DFT results

[LDA] ScIrSi3 (space group I4mm), (100) surface, 8.1 Å film: density of states within about 0.2 eV of the Fermi energy = 0.416 states/eV per atom
[PBEsol] L10 AuAg (space group P4/mmm), (1 1 0) surface plane, film 6.2 angstroms in thickness: density of states within about 0.2 eV of the Fermi energy = 0.327 states/eV per atom
[PBE] In2PSb (space group R-3m), (11-20) surface, 4.0 Å film (remark: doubtful): density of states within about 0.2 eV of the Fermi energy = 0.288 states/eV per atom
[PBE] Hf2TiC3 (space group P-3m1), (10-10) surface, 8.4 Å film: density of states within about 0.2 eV of the Fermi energy = 0.556 states/eV per atom
[PBEsol] TiIn (space group P4/mmm), (1 1 0) surface plane, film 6.3 angstroms in thickness: density of states within about 0.2 eV of the Fermi energy = 1.448 states/eV per atom
[LDA+U] CuSnO2 (space group P4mm), sheet, 3-layer (remark: doubtful): density of states within about 0.2 eV of the Fermi energy = 0.314 states/eV per atom
[LDA (VWN)] In (space group Im-3m), (110) surface, 13.4 Å film (remark: doubtful): density of states within about 0.2 eV of the Fermi energy = 0.535 states/eV per atom
[r2SCAN] ZrTiW2N2 (space group Amm2), (010) surface, 7.0 Å film (remark: doubtful: the cell's symmetry or starting geometry may have kept it from a lower structure): density of states within about 0.2 eV of the Fermi energy = 0.928 states/eV per atom
[PBEsol] MoAs2 (space group C2/m), (100) surface, 7.9 Å film: density of states within about 0.2 eV of the Fermi energy = 0.651 states/eV per atom
[r2SCAN] Ta2ZnS4 (space group P-3m1), sheet, 2 layers (remark: doubtful): density of states within about 0.2 eV of the Fermi energy = 0.073 states/eV per atom
[rSCAN] Li3Al2, (10-11) film, thickness ≈ 11 Å, indexed as {411} in the underlying cubic cell: density of states within about 0.2 eV of the Fermi energy = 0.284 states/eV per atom
[r2SCAN] NbAlN2 (space group P-3m1), (11-20) surface plane, film 7.2 angstroms in thickness: density of states within about 0.2 eV of the Fermi energy = 0.292 states/eV per atom
[LDA] InSbTe3 (space group R3m), sheet, 3-layer (remark: doubtful): density of states within about 0.2 eV of the Fermi energy = 0.170 states/eV per atom
[PBEsol] PdSn4 (space group Ccce), (0 0 1) surface plane, film 6.4 angstroms in thickness: density of states within about 0.2 eV of the Fermi energy = 0.478 states/eV per atom
[PBEsol] Ta3CN2 (space group Ama2), (0 1 0) surface plane, film 13.6 angstroms in thickness: density of states within about 0.2 eV of the Fermi energy = 0.382 states/eV per atom
[PBE] face-centered cubic Hf, (1 1 0) surface plane, film 4.7 angstroms in thickness: density of states within about 0.2 eV of the Fermi energy = 1.392 states/eV per atom